- LaCu2 (P6/mmm, no. 191), at 1.5 GPa: LAK density of states within about 0.2 eV of the Fermi energy 0.569 states/eV per atom, average electron speed at the Fermi level 5.682 10⁵ m/s
- Ti3Nb2Cr3N8 (Pm, no. 6): GGA-PBEsol volume 9.3 Å³/atom
- ordered In0.5Ga0.5N (P3m1, no. 156), uniaxial strain ∥ [1-100]: -4.5%: GGA-PBE average transverse strain 1.249 %
- SbVTe4, atomically thin sheet, uniaxially strained in-plane by +3%, normal to a shortest lattice vector: CHGNet 0.3.0 (machine-learned potential) (remark: doubtful: it relaxed to a cell whose proportions differ from the given one's by over 8%) E_strain 0.840 meV per atom, uniaxial stress as force per unit width (positive for tension) 0.206 N/m
- ordered Na0.5Li0.5AsSe2 (Cm, no. 8), uniaxial strain ∥ [010]: +2%: HSE theoretical minimum direct energy gap 0.890 eV
- LiAgSnSb2 (P-4m2, no. 115): PET-OMat-S (machine-learned potential) (remark: without LO-TO splitting) ω_max(Γ) 226 cm^-1
- Pd2Si (P-62m), -2% biaxial strain in the (0001) plane: LDA theoretical bandgap 0.00 eV; vs expt.: unstrained Pd2Si (P-62m): band gap = 0 eV (a metal, no gap)
- Ca2WMoO8 (C2), -0.5% biaxial strain in the (010) plane: GGA-PBE length of lattice vector a 11.39 Å, unit cell dimension b 6.612 Å, lattice parameter c 4.946 Å, calculated density 4.744 g/cm3, ⟨dNN⟩ 1.911 Å, distance from oxygen to the closest atom in its first coordination shell 1.761 Å
- MgSiPAs (R3m), -1.5% biaxial strain in the (0001) plane: GGA-PBEsol length of lattice vector a 3.836 Å, lattice parameter c 20.45 Å, calculated density 3.026 g/cm3, ⟨dNN⟩ 2.339 Å, distance from phosphorus to the closest atom in its first coordination shell 2.381 Å, longest P bond length in the first coordination shell 2.578 Å
- Ni4Sb3S5 (R3, no. 146): GGA-PBEsol density of states within about 0.4 eV of the Fermi energy 0.526 states/eV per atom
- 4H-ZnS (P63mc): PET-OMat-S (machine-learned potential) enthalpy of formation -0.82 eV/atom; vs expt.: ZnS (phase not stated): formation enthalpy = -1.0624 eV/atom (298 K)
- Zn3Pb5O8 (Imm2, no. 44): SevenNet-0 (machine-learned potential) (remark: doubtful: it relaxed to a cell whose proportions differ from the given one's by over 8%) softest optical mode frequency at q = 0 (negative if unstable) 10.62 cm^-1